formula & space group & case & functional & remark & result & observed \\
\hline
Al substituting for Si at the coincidence interface of tetragonal WSi$_{2}$(110) with Si-terminated 3C-SiC(111) & - & on the most loosely packed Si site, 0.71 nm²/solute, 4:9 matched surface cells, rotated 0.2°, SiC strained by -1.7%/-2.5% & r2SCAN & not checked against measurements; an idealized interface, with no sites tried inside the SiC & E$_{seg}$ vs. substitutional solute in bulk WSi$_{2}$ (E$_{seg}$ < 0: segregation favored) 0.58 eV & - \\
cubic NTi(375) surface & Fm$\bar{3}$m, No. 225 & bulk-terminated steps on Ti-terminated (111) terraces, second most stable edge termination in PBEsol at chemical potentials midway between the elemental limits, lowest-coordinated atom Ti (CN = 2), stoichiometric & LDA on rescaled PBEsol geometries & not checked against measurements & WF 3.93 eV & NTi (Fm-3m): work function 4.5 eV (approximate value) \\
an extra Li atom in amorphous TeO2 & - & charge +1, mean over cells' lowest sites & r2SCAN & this method missed its lab check; a learned potential made the glass & nearest-neighbor distance of Li 1.85 Å & - \\
bare (10$\bar{1}$0)-oriented wurtzite ZnO substrate & - & reaction Ta(NMe2)5 → Ta(NMe2)4* + NMe2* (dissociative adsorption), 1.34 nm² simulation cell & r²SCAN+rVV10 & - & zero-point vibrational energy (ZPVE) correction to the adsorption energy of the reactant before it reacts -0.04 eV; ZPE contribution to the overall reaction energy, from the separated reactants to the product -0.04 eV & - \\
orthorhombic Hf0.5Zr0.5O2 between TiN(111) electrodes & - & Zr atom (bonded to 1 H at 2.05 Å and 6 O at 2.13 to 2.40 Å; bonded to the added H; 2.5 Å into the orthorhombic Hf0.5Zr0.5O2 from the electrode's outer plane that the polarization points towards) at interstitial H (1.8 Å into the orthorhombic Hf0.5Zr0.5O2 from the electrode's outer plane that the polarization points towards) in a stack & LAK ΔSCF on r²SCAN geometries & atoms' shifts narrowly missed their lab check; one small model of the interface; the stack's own moments are left out; without the defect, a final state screened by an electron from the metal, up to 1 eV under the poorly screened one; a final state screened by an electron from the metal, up to 1 eV under the poorly screened one & Zr 3d core-level shift relative to the same atom in the defect-free structure 0.42 eV & - \\
α-cristobalite SiO$_{2}$(101) at a hydroxyl coverage of 4.9 nm⁻² (one OH per silanol Si) & - & reaction O-SnMe3* + NH3 → O-SnMe2(NH2)* + CH4 (co-reactant's ligand exchange; following O-H* + SnMe4 → O-SnMe3* + CH4; the grafted Sn is bonded to one O of the surface), computational cell spanning 1.63 nm^2 & transition-state theory on HSE06-D3(BJ)//r²SCAN+rVV10 & r2SCAN+rVV10 missed its lab check on barriers; a higher saddle may lie on the way & base-10 logarithm of the forward reaction rate constant (s⁻¹) from the adsorbed complex at 300 °C -3.3; base-10 logarithm of the forward reaction rate constant (s⁻¹) from the adsorbed complex at 400 °C -1.1 & - \\
polar o-HfO$_{2}$ co-doped on the cation sublattice with Y (6.25%) and Nb (6.25%) & - & (001)-oriented film at +2% epitaxial strain, biaxial, one Hf$_{28}$Y$_{2}$Nb$_{2}$O$_{64}$ special quasirandom structure, uniform switching through the Pbcm phase, oxygen ions passing through the cation planes & r²SCAN+rVV10 & not checked against measurements & transition-state energy for polarization switching, relative to the initial polar state 163.4 meV per formula unit; end-point energy difference of the switching path (final minus initial) at fixed dopant arrangement 1.2 meV per formula unit; spontaneous polarization P$_{s}$ (half the switched charge along c) 71.1 μC cm⁻² & - \\
BaTiO$_{3}$–BaZrO$_{3}$ perovskite superlattice with (111) orientation & - & 2 and 2 cation planes in turn, stress-free, space group Cm & r²SCAN+rVV10 & not checked against measurements & average Ba bond length 2.890 Å; shortest nearest-neighbour bond length at Ba sites 2.791 Å; Ba-site ECoN 11.9; maximum displacement of barium atoms from their ideal sites 0.10 Å; average Ti bond length 1.985 Å; shortest nearest-neighbour bond length at Ti sites 1.915 Å & - \\